{"formula": "Mg7S5SeTe", "sg": "R3m", "xc": "PBEsol", "volume per atom [A^3/atom]": 24.4}
{"formula": "HgBeGe₂P₄", "sg": "I4̄, #82", "xc": "HSEsol", "computed direct band gap [eV]": 1.821}
{"formula": "Zr6CuSn", "sg": "Pm-3", "xc": "PBEsol", "formation energy [eV atom⁻¹]": -0.23}
{"formula": "MgGdAsO", "sg": "P4/nmm, #129", "xc": "PBEsol", "remark": "doubtful", "hole eff. mass (directional harmonic avg.) [m_e]": 0.467}
{"formula": "Al₂SnNi₄Y", "sg": "R3̄m, #166", "xc": "PBEsol", "formation energy [eV atom⁻¹]": -0.44}
{"formula": "Fe2PdAlC", "sg": "P4/mmm", "xc": "HSE06", "magnetic moment per atom [μB per atom]": 1.01}
{"formula": "Sn₂GeS₆", "sg": "P3̄m1, #164", "xc": "LDA", "formation energy [eV atom⁻¹]": -0.50}
{"formula": "InPd6Te", "sg": "P4/mmm", "case": "+2% uniaxial strain along [110], other dimensions held", "xc": "PBEsol", "density of electronic states g(E) within roughly 0.2 eV on either side of the Fermi level [states/eV per atom]": 0.540, "strain-induced change in total energy [meV atom⁻¹]": 4.191, "uniaxial normal stress (compression negative) [GPa]": 4.355}
{"formula": "CsCl-type GaCo", "xc": "HISS", "density of electronic states g(E) within roughly 0.2 eV on either side of the Fermi level [states/eV per atom]": 0.249, "Fermi velocity averaged over the Fermi surface [10⁵ m/s]": 3.617}
{"formula": "YIrF₆", "sg": "R3̄, #148", "xc": "SevenNet-0 (machine-learned potential)", "VRH shear modulus G [GPa]": 10.81, "VRH-averaged elastic modulus E [GPa]": 26.80, "elastic stiffness coefficient c11 [GPa]": 28.46, "elastic stiffness coefficient c12 [GPa]": 2.16, "elastic stiffness coefficient c13 [GPa]": 17.77, "elastic stiffness coefficient c33 [GPa]": 40.63}
{"formula": "Zr2InN", "sg": "P63/mmc", "case": "+1.6% biaxial strain in the (0001) plane, other dimensions held", "xc": "HSE06", "computed E_g [eV]": 0.00}
{"formula": "CoFe₃Nb₂", "sg": "P6₃/mmc, #194", "case": "at 8 gigapascals", "xc": "PBEsol", "density of electronic states g(E) within roughly 0.4 eV on either side of the Fermi level [states/eV per atom]": 1.278, "spin polarization near the Fermi level [%]": 8.30, "max. atomic spin moment m_s [μ_B]": 0.833, "spin-orbit-induced magnetic anisotropy energy (positive for an easy axis) [meV atom⁻¹]": 0.018, "magnetocrystalline anisotropy energy density (positive for an easy axis) [MJ/m³]": 0.237, "μ_orb of the most magnetic element [μ_B]": 0.019}
{"formula": "Al₄SnRhSc", "sg": "P4/mmm, #123", "case": "(100)-plane biaxial strain: +0.5%", "xc": "PBEsol", "density of electronic states g(E) within roughly 0.2 eV on either side of the Fermi level [states/eV per atom]": 0.345, "strain-induced change in total energy [meV atom⁻¹]": 0.630, "average in-plane stress (tensile positive) [GPa]": 1.102}
{"formula": "L21 InPd₂Zr", "xc": "WC", "formation energy [eV atom⁻¹]": -0.74}
{"formula": "GaAl2C", "sg": "P63/mmc", "xc": "PBEsol", "elastic stiffness coefficient c33 [GPa]": 227.1, "elastic stiffness coefficient c44 [GPa]": 21.64, "Voigt-Reuss-Hill Poisson ratio ν_VRH": 0.289}
{"formula": "FeMnO3", "sg": "P21/m", "case": "at 4 GPa", "xc": "MGGAC", "remark": "doubtful: the gap is so narrow that the bands may be crossed or inverted", "computed E_g [eV]": 0.12}